RhTeS2 (space group C2/m, no. 12), (001) in-plane biaxial strain of +2.4%, no out-of-plane cell relaxation by PBEsol → calculated band gap E_g 0.00 eV
In3Al2P4As (space group R3m, no. 160) by PBEsol → average electron effective mass 0.09 m0
Pb7ZnTe8 (space group Pmmm, no. 47) by GFN1-xTB (tight binding) → average volume per atom 29.6 Å³ per atom
Fe2InPb (space group Imm2) by r²SCAN+rVV10 → near-Fermi-level density of states (DOS, window half-width ≈ 0.4 eV) 0.506 states/eV per atom, spin polarisation near the Fermi level -24.75 %, largest on-site spin moment 2.737 μB